When a Ga atom (bonded to 5 O; 3.50 Å from the defect) at an O vacancy (charge +2; the missing O was bonded to 3 Ga; nearest metals Ga at 2.3 Å, Ga at 2.3 Å, Ga at 2.6 Å, Ga at 2.8 Å and Ga at 3.5 Å) in amorphous Ga-Zn-O with Ga:Zn = 5:1 is calculated with DFT-r2SCAN (remark: such values missed their lab check; a learned potential made the glass), the nuclear quadrupole coupling constant C_Q of ⁷¹Ga is -12.4 MHz and the asymmetry parameter η of the electric field gradient tensor is 0.62.

When the reaction RuOF4(g) + 2 N2H4(g) → Ru(s) + NHNH(g) + N2(g) + H2O(g) + 4 HF(g) is calculated with ωB97M(2) with measured sublimation enthalpies (remark: the same calculation in ωB97M-V missed its lab check), the reaction enthalpy at 298 K is -5.49 eV.

We ran DFT-r2SCAN on a Zn atom (bonded to 4 O at 1.92 to 2.04 Å) in amorphous InGaZnO4 of low density (4.75 g/cm³) (defect-free, quenched sample 7) (remark: such values missed their lab check; a learned potential made the glass) and found that its ⁶⁷Zn quadrupolar coupling constant C_Q is -15.7 MHz and its asymmetry parameter η of the electric field gradient tensor is 0.82.

When a V-for-W substitution in 2% biaxially tensile-strained freestanding monolayer 2H-WS2 is calculated with DFT-HSE06 (remark: a hybrid suits the metal reservoir poorly; not checked against measurements), the formation energy of the neutral defect, referenced to bcc V and bcc W is -0.09 eV.